Crystal; Space group; Method; Remark; Highest phonon wavenumber at q = 0 (without LO–TO splitting) [cm^-1]
Cd2PI; P3m1, #156; PET-OMAD-S+D3(BJ) (machine-learned potential); without LO-TO splitting; 321
Sc3In2N5; C2/m, #12; SevenNet-l3i5 (machine-learned potential); without LO-TO splitting; 546
TiTaGe2; Amm2, #38; PET-OMat-S (machine-learned potential); "doubtful; without LO-TO splitting"; 309
CoCuAl; F-43m, #216; PET-OMat-S (machine-learned potential); without LO-TO splitting; 299
Ag2Cu2Al; R3m, #160; EAM (force field); without LO-TO splitting; 263
HfWN2; P-6m2, #187; DFT (PBEsol); without LO-TO splitting; 590
BeGeAs2; R3m, #160; PET-MAD-S 1.6 (machine-learned potential); without LO-TO splitting; 525
In2Ga3P5; Cm, #8; PET-MAD-S 1.6 (machine-learned potential); without LO-TO splitting; 366